Crystal  Symmetry  Method  ΔE_f [eV/atom]
Sc3GaCN  P-3m1  r2SCAN meta-GGA  -1.07
Ba4CaMg3  Pmmm  r2SCAN meta-GGA  -0.01
Au2Zn4Ga  C2/m  r2SCAN meta-GGA  -0.14
HfRh6As4  P-6m2  r2SCAN meta-GGA  -0.60
Au4InSi  P-1  r2SCAN meta-GGA  -0.10
Co3Sn4  R-3m  r2SCAN meta-GGA  0.09
RaAl2O(BO3)2  R32  r2SCAN meta-GGA  -3.04
K3NpSb2Se6  C2/m  r2SCAN+rVV10  -1.13
Hf2FeNiBi2  I-42d  r2SCAN meta-GGA  -0.23
C7H6FNS  P-1  r2SCAN+rVV10  -0.17
HfGeCl6  P-31c  r2SCAN+rVV10  -1.72
Tl2Ba4Cu2HgO10  I4/mmm  r2SCAN meta-GGA  -1.69
Ca2Tl2N  P-3m1  r2SCAN meta-GGA  -0.67
Rb2NiPd3F12  C2  r2SCAN+U  -1.99
YCu2Sn2  C2/m  r2SCAN meta-GGA  -0.39
La5PdTe4  I4/mmm  r2SCAN+rVV10  -1.58
Tl2Lu3Cu5S8  Cm  r2SCAN meta-GGA  -1.18
K2AuP  Cmcm  r2SCAN+rVV10  -0.58
YSc2Ir3  P4/mmm  r2SCAN meta-GGA  -1.01
RaLa2FeS5  I4/mcm  r2SCAN meta-GGA  -2.07
MoIr3  Pmmn  r2SCAN meta-GGA  -0.33
NaYbP2S6  P-1  r2SCAN+rVV10  -0.94
K4CeY3S8  R-3m  r2SCAN+rVV10  -2.19
CaPd2Pt  R-3m  r2SCAN meta-GGA  -0.62
Mg4IrAu2  R-3m  r2SCAN meta-GGA  -0.50
Ta2Pt9Ag  P4/mmm  r2SCAN meta-GGA  -0.56
Ba3Mg8Zn3  Immm  r2SCAN meta-GGA  -0.06
BaLa2Se3  P-3m1  r2SCAN+rVV10  -2.30
Gd4Ni2Zn3  P2/m  r2SCAN meta-GGA  -0.34
Ag4SbTe4  C2/m  r2SCAN+rVV10  -0.01
TlTaOCl4  C2  r2SCAN+rVV10  -1.87
VHI4  C2/c  r2SCAN+U+rVV10  -0.33